rock-salt CaO (Fm-3m), -3% biaxial strain in (111), no Poisson relaxation by rigid-ion Morse (force field) → total energy per atom referenced to zero strain 22.50 meV atom⁻¹, mean in-plane stress (negative in compression) -9.505 GPa
CaMgS2 (P4/mmm), under biaxial strain of +1.2% in the (001) plane by DFT (LDA) → total energy per atom referenced to zero strain 2.681 meV atom⁻¹, mean in-plane stress (negative in compression) 1.973 GPa
SnGeO4 (I-4m2), under biaxial strain of +2% in the (001) plane by rigid-ion Morse (force field) → total energy per atom referenced to zero strain 9.908 meV atom⁻¹, mean in-plane stress (negative in compression) 6.645 GPa
w-BN (P63mc), sheared by +3.38% between the [1-100] and [11-20] axes by optPBE-vdW → total energy per atom referenced to zero strain 8.464 meV atom⁻¹, τ 13.32 GPa
rock-salt PbSe (Fm-3m), under biaxial strain of +2.4% in the (110) plane by DFT (LDA) → total energy per atom referenced to zero strain 10.14 meV atom⁻¹, mean in-plane stress (negative in compression) 2.372 GPa
Hf2ZrS6 (Cm), under uniaxial strain of -1% in the [100] direction by SOGGA → total energy per atom referenced to zero strain 0.638 meV atom⁻¹, uniaxial stress σ (positive in tension) -0.937 GPa
Cu2ZnGeTe4 (I-42m), under uniaxial strain of -4.5% in the [110] direction by DFT-r2SCAN → total energy per atom referenced to zero strain 12.79 meV atom⁻¹, uniaxial stress σ (positive in tension) -3.414 GPa
spinel CdIn2O4 (Fd-3m), -2% biaxial strain in the (110) plane by DFT-r2SCAN → total energy per atom referenced to zero strain 7.665 meV atom⁻¹, mean in-plane stress (negative in compression) -4.391 GPa
rutile SnO2, under biaxial strain of +1% in the (100) plane by SevenNet-l3i5 (machine-learned potential) → total energy per atom referenced to zero strain 1.876 meV atom⁻¹, mean in-plane stress (negative in compression) 2.377 GPa
ScInN2 (P3m1), -1.5% uniaxial strain along [1-100] by DFT-PBEsol → total energy per atom referenced to zero strain 1.451 meV atom⁻¹, uniaxial stress σ (positive in tension) -2.004 GPa
Tl2ZrF6 (P-3m1), under biaxial strain of +3% in the (0001) plane by DFT-PBEsol → total energy per atom referenced to zero strain 4.195 meV atom⁻¹, mean in-plane stress (negative in compression) 1.248 GPa
A7 Sb, under biaxial strain of -3% in the (10-10) plane by PET-OMAD-S (machine-learned potential) → total energy per atom referenced to zero strain 12.08 meV atom⁻¹, mean in-plane stress (negative in compression) -2.245 GPa
TiSiC2 (R3m), under uniaxial strain of +1% in the [0001] direction, other dimensions fixed by DFT-r2SCAN → total energy per atom referenced to zero strain 1.353 meV atom⁻¹, uniaxial stress σ (positive in tension) 3.816 GPa
ZrS2 (P63mc), +2.4% uniaxial strain along [0001] by rev-vdW-DF2 → total energy per atom referenced to zero strain 1.192 meV atom⁻¹, uniaxial stress σ (positive in tension) 0.673 GPa
KNaTa2O6 (Fm-3m), -4.5% biaxial strain in (001), no Poisson relaxation by DFT-PBEsol → total energy per atom referenced to zero strain 101.9 meV atom⁻¹, mean in-plane stress (negative in compression) -32.35 GPa
ZnTe (F-43m), under uniaxial strain of +1.2% in the [001] direction by PBEsol+D3(BJ) → total energy per atom referenced to zero strain 0.443 meV atom⁻¹, uniaxial stress σ (positive in tension) 0.451 GPa
Cs2Pd2PtSe4 (Fmmm), +1.5% biaxial strain in (010), no Poisson relaxation by MACE-MPA-0 (machine-learned potential) → total energy per atom referenced to zero strain 1.794 meV atom⁻¹, mean in-plane stress (negative in compression) 0.608 GPa
ScAl4N5 (I-4m2), under uniaxial strain of -0.75% in the [100] direction by PET-MAD-S 1.6+D3(BJ) (machine-learned potential) → total energy per atom referenced to zero strain 0.590 meV atom⁻¹, uniaxial stress σ (positive in tension) -2.287 GPa
half-Heusler HfPtGe, under biaxial strain of +1.6% in the (111) plane by PET-OMAD-S (machine-learned potential) → total energy per atom referenced to zero strain 8.148 meV atom⁻¹, mean in-plane stress (negative in compression) 4.216 GPa
Mo3S3Se2Te (Cm), +0.75% biaxial strain in the (001) plane by GFN1-xTB (tight binding) (remark: doubtful: it relaxed to a cell whose proportions differ from the given one's by over 8%) → total energy per atom referenced to zero strain 1.016 meV atom⁻¹, mean in-plane stress (negative in compression) 1.130 GPa
Ca3WO6 (C2/m), under uniaxial strain of -3% in the [100] direction by DFT-r2SCAN → total energy per atom referenced to zero strain 7.593 meV atom⁻¹, uniaxial stress σ (positive in tension) -6.238 GPa
Ga3AlN4 (Amm2), -1.5% uniaxial strain along [001] by GFN1-xTB (tight binding) → total energy per atom referenced to zero strain 0.879 meV atom⁻¹, uniaxial stress σ (positive in tension) -1.457 GPa
AlN (R3m), under uniaxial strain of -1.6% in the [0001] direction by DFT-PBEsol → total energy per atom referenced to zero strain 3.249 meV atom⁻¹, uniaxial stress σ (positive in tension) -6.081 GPa
zircon-type BiVO4, under biaxial strain of +0.8% in the (001) plane by revTPSS → total energy per atom referenced to zero strain 0.817 meV atom⁻¹, mean in-plane stress (negative in compression) 1.441 GPa